With r²SCAN, we obtain for Sr3Cu2Fe2O5Se2 (I4/mmm) a rms displacement along one axis at 298 K (Sr) of 0.093 Å, a rms displacement along one axis at 298 K (Cu) of 0.137 Å, a rms displacement along one axis at 298 K (Fe) of 0.072 Å, a rms displacement along one axis at 298 K (O) of 0.098 Å and a rms displacement along one axis at 298 K (Se) of 0.092 Å.